Simulation summary

CaFeOS (Cmc21), on the lattice of CaCoOS by DFT-HSE06 -> highest spin magnetic moment among all atomic sites 3.448 Bohr magnetons
Co2 Ir1 Mo1 O8 (C2/m, monoclinic) by PBE+U -> a-axis lattice constant 9.705 Å, b-axis length 8.696 Å, cell parameter along the c axis 7.952 Å, conventional unit-cell parameter β 115.1 deg
Al4 Fe1 Sc2 Sn2 (I4/mmm, tetragonal) by DFT-r2SCAN -> formation energy from the elements -0.4 eV/atom
Al10 As2 Ga1 In1 N10 (P1, triclinic), under uniaxial strain of +3% in the [100] direction, other dimensions fixed by DFT-r2SCAN -> average nearest-neighbor distance 1.953 Å, shortest In nearest-neighbour distance 2.200 Å, longest In–neighbour distance in the first coordination sphere 2.257 Å